[MS1] orthorhombic Al3Ni (#62), Zn replacing Ni, on 1 of 8 sublattice sites (remark: doubtful: it includes the strain energy of another functional's geometry): substitutional energy = 2.06 eV
[BEEF-vdW] hexagonal ClSbSe (#186), As replacing Se, on 1 of 18 sublattice sites: substitutional energy = 1.40 eV
[GGA-PBEsol] orthorhombic BeSe3Te2Zn4 (#44), Li replacing Zn (site 2 of 4), on 1 of 12 sublattice sites: substitutional energy = -0.30 eV
[MACE-MPA-0+D3(BJ) (machine-learned potential)] tausonite (O3SrTi), Te replacing Ti, on 1 of 7 sublattice sites: substitutional energy = 7.30 eV
[HSE06+D3(BJ)] TaAt4 (C2/m), I substituting for At (site 3 of 3), 1 in 24 (remark: doubtful: it includes the strain energy of another functional's geometry): substitutional energy = -0.36 eV
[LAK] trigonal Si2Ta (#151), Bi replacing Ta, on 1 of 9 sublattice sites (remark: doubtful: it includes the strain energy of another functional's geometry): substitutional energy = 7.45 eV
[N12] trigonal Ge4Ir (#152), Re replacing Ir, on 1 of 6 sublattice sites (remark: doubtful: it includes the strain energy of another functional's geometry): substitutional energy = 1.63 eV
[SOGGA] monoclinic double perovskite InNbO6Sr2, Zr replacing Nb, on 1 of 4 sublattice sites (remark: doubtful: it includes the strain energy of another functional's geometry): substitutional energy = 1.07 eV
[GGA-PBEsol] trigonal HfOsP (#157), Se replacing P (next to 6 Hf and 3 Os), on 1 of 9 sublattice sites: substitutional energy = 1.88 eV
[GGA-PBEsol] cubic RhZn7 (#225), Pt replacing Rh, on 1 of 4 sublattice sites: substitutional energy = -0.06 eV
[BLYP] tetragonal AlMgZr6 (#123), In replacing Mg, on 1 of 4 sublattice sites (remark: doubtful: it includes the strain energy of another functional's geometry): substitutional energy = -0.73 eV
[MACE-MPA-0 (machine-learned potential)] tetragonal IK5O2Pd (#123), Ba replacing K (14-fold site), on 1 of 20 sublattice sites: substitutional energy = -0.56 eV